Computed values

Formula, Space group, Theory, Mass per unit volume [g cm⁻³], Formation energy ΔEcp relative to the most competing phases [meV/atom], Cohesive energy (E_coh) [eV per atom], D(EF) [per eV per atom]
LaPtPO, P63/mmc, r²SCAN+rVV10, 8.44, 186, 6.19, 0.34